Computed values

Within r²SCAN molecular dynamics, the recoil ejection of CuF from the surface of initially clean Cu(111) surface with F at a coverage of 9.1 × 10¹⁴ cm⁻² (kick along the outward normal to the group CuF as a whole with ligands that it shared with its neighbours, which has 9 Cu-Cu, 1 Cu-F and 2 F-Cu bonds to the surface and whose Cu lies 1.33 Å below the highest atom, 0.66 nm² cell at 0 K, one trajectory after a recoil of 6.213 eV) (remark: may be off, as the trajectory didn't conserve energy well) is found to have a net spin moment inside the atomic spheres of the CuF at 138.24 fs of 0.00 μB and a net spin moment inside the atomic spheres of the CuF at 172.67 fs of 0.00 μB.